Task: estimate the r²SCAN result for CuZr2Hf (space group P4/mmm, #123).
Answer: unit-cell edge length a 3.168 angstrom and lattice constant c 7.967 angstrom

Q: What does PBEsol give for Co_Pd in PdErSb (space group F-43m, #216) (1 in 8)?
A: The unit-cell edge length a is 6.483 angstrom, the mean dopant-site bond length (CN = 8) is 2.742 angstrom and the change in average atomic volume is -1.317 %.

Task: estimate the HSE06 result for Ba3Na3AsSb2 (space group P-62m, #189).
Answer: unit-cell edge length a 8.410 angstrom, lattice constant c 4.977 angstrom, crystallographic density Dx 4.355 g cm⁻³, ⟨dNN⟩ 3.269 angstrom and smallest interatomic separation 3.179 angstrom

Q: What does r²SCAN give for burnt lime (space group P63/mmc, #194)?
A: The unit-cell edge length a is 3.981 angstrom and the lattice constant c is 4.770 angstrom.

Q: What does PBEsol give for Sn_W in D019 Co3W (1 in 6)?
A: The unit-cell edge length a is 5.063 angstrom, the lattice constant c is 4.066 angstrom, the mean dopant-site bond length (CN = 12) is 2.575 angstrom and the change in average atomic volume is 1.224 %.

Q: What does r²SCAN give for AgAuF6 (space group P312, #149)?
A: The unit-cell edge length a is 5.134 angstrom and the lattice constant c is 5.143 angstrom.

Task: estimate the r²SCAN result for Sn_Sb in Mo5Sb4 (space group I4/m, #87) (1 in 12).
Answer: unit-cell edge length a 10.16 angstrom, lattice constant c 3.439 angstrom, mean dopant-site bond length (CN = 6) 2.817 angstrom and change in average atomic volume -0.380 %

Q: What does PBEsol give for Mg substituting for K in KNbO3 (space group P4mm) (1 in 6)?
A: The unit-cell edge length a is 3.988 angstrom, the lattice constant c is 4.019 angstrom, the mean dopant-site bond length (CN = 12) is 2.719 angstrom and the change in average atomic volume is -0.265 %.

Task: estimate the r2SCAN+rVV10 result for W substituting for Se (site 1 of 2) in γ-GaSe (space group R3m) (1 in 14).
Answer: unit-cell edge length a 3.794 angstrom, lattice constant c 22.45 angstrom, mean dopant-site bond length (CN = 3) 2.603 angstrom and change in average atomic volume -4.901 %

Task: estimate the r²SCAN result for Br substituting for O (5-fold site) in Ba4Ir2O9 (space group P-3m1) (1 in 18).
Answer: unit-cell edge length a 5.883 angstrom, lattice constant c 8.324 angstrom, average distance from the dopant atom to the nearest neighboring atom 2.543 angstrom and change in average atomic volume 3.920 %

Task: estimate the r²SCAN result for P substituting for O in Ba2HfNbO6 (space group I4/mmm) (1 in 18).
Answer: unit-cell edge length a 5.976 angstrom, lattice constant c 8.275 angstrom, mean dopant-site bond length (CN = 2) 2.324 angstrom and change in average atomic volume 4.208 %

Q: What does r²SCAN give for C_N (next to 4 Ti and 2 Zr) in Ti3Zr2HfN6 (space group P2/m, #10) (1 in 12)?
A: The unit-cell edge length a is 5.429 angstrom, the lattice parameter b is 3.138 angstrom, the lattice constant c is 7.684 angstrom, the mean dopant-site bond length (CN = 6) is 2.176 angstrom and the change in average atomic volume is 0.637 %.

Q: What does r²SCAN give for Pd_Zn in stannite copper zinc tin sulphide (1 in 4)?
A: The unit-cell edge length a is 5.419 angstrom, the lattice constant c is 10.82 angstrom, the mean dopant-site bond length (CN = 4) is 2.377 angstrom and the change in average atomic volume is 0.225 %.

Q: What does PBEsol give for Ce_Ba in rock-salt baria (12.5% Ce)?
A: The unit-cell edge length a is 5.401 angstrom, the mean dopant-site bond length (CN = 6) is 2.423 angstrom and the change in average atomic volume is -4.747 %.

Task: estimate the PBEsol result for Al8Fe5 (space group I-43m, #217).
Answer: unit-cell edge length a 8.725 angstrom

Task: estimate the r²SCAN result for Cs2CuBrCl6 (space group I4/mmm).
Answer: unit-cell edge length a 7.588 angstrom, lattice constant c 10.65 angstrom, crystallographic density Dx 3.370 g cm⁻³, ⟨dNN⟩ 2.572 angstrom and smallest interatomic separation 2.188 angstrom